First-principles data

B27 iron monoboride, +1.6% biaxial strain in the (001) plane, other dimensions held by LDA → magnetic moment 0.5 μB per atom; vs experiment: unstrained FeB (FeB type, Pnma): saturation moment per atom 0.56 μB (bulk magnetic measurements)